Simulation summary

Calculations on Hf<sub>4</sub>CoAg (P4/mmm) with PBEsol yield an incompressibility of 135 GPa.
With HSE06, we obtain for Mg<sub>4</sub>ZrN<sub>4</sub> (P-1) a calculated E<sub>gap</sub> of 2.43 eV.
With r2SCAN, we obtain for the (21-30) surface of Y4GeN3 (P63/mmc) a surface energy γ of 1.47 J m-2.
With r2SCAN+rVV10, we obtain for ikunolite (Bi<sub>4</sub>S<sub>3</sub>) a net spin moment of 0.00 μ_B/atom.
With PBEsol, we obtain for Ti<sub>7</sub>MoN<sub>8</sub> (Fm-3m) a shear modulus of 194 GPa and a Young's modulus of 482 GPa.
Calculations on GeO (P2<sub>1</sub>2<sub>1</sub>2<sub>1</sub>) with HSE06 yield a calculated minimum direct energy gap of 1.68 eV, a D<sub>calc</sub> of 4.67 g/cc and an E<sub>compound</sub> − E<sub>competing</sub> phases of 177 meV per atom.
With HSE06, we obtain for orthorhombic CsCaI<sub>3</sub> a calculated E<sub>gap</sub> of 4.60 eV.
Calculations on Sr<sub>24</sub>CrHf<sub>5</sub>O<sub>36</sub> (1-10) (P-3) with r2SCAN yield a surface energy γ of 0.86 J m-2.
Calculations on Cr substituting for Al (CrAl) in GaAlSe<sub>3</sub> (Cc) with the study of a defect in HSE06 (with r2SCAN+rVV10's lattice and size correction) yield a donor ionisation energy E<sub>C</sub> − E<sub>D</sub> calculated with HSE06 of 2.38 eV, a HSE06 defect acceptor level above the VBM of 1.00 eV and a deepest defect transition level measured from the nearer of the VBM and CBM (HSE06) of 1.00 eV.
With G0W0 from r2SCAN, with the vacuum from r2SCAN, we obtain for gamma-Ca<sub>3</sub>(PO<sub>4</sub>)<sub>2</sub> (0001) (atoms: as cut) a quasiparticle ionisation energy (IE) from G_0W_0 of 5.33 eV and an EA (G0W0) of -3.58 eV.
With r2SCAN, we obtain for La<sub>2</sub>(CN<sub>2</sub>)<sub>3</sub> (C2/m) an optical dielectric constant calculated with r2SCAN of 4.23.
Calculations on RhSnS (P2<sub>1</sub>/c) with HSE06 yield a calculated minimum direct energy gap of 0.91 eV and a calculated band gap including spin-orbit coupling of 0.56 eV.